Computed values

Task: estimate the rev-vdW-DF2 result for Zr2NbSn2Se10 (P3m1).
Answer: volume 25 Å^3/atom

Task: estimate the PET-MAD-S 1.6 (machine-learned potential) result for orthorhombic Pd7 Pt1 (Cmmm, orthorhombic) (ε_[001] = -1.5%, uniaxial).
Answer: volume 15 Å^3/atom

Task: estimate the DFT-PBEsol result for Ag5RhPt2 (P3m1).
Answer: volume 16 Å^3/atom

Q: What does DFT-r2SCAN give for Ti4CoCu8Al3 (P4/mmm) (+1.6% biaxial strain in the (001) plane) (remark: doubtful)?
A: The volume is 13 Å^3/atom.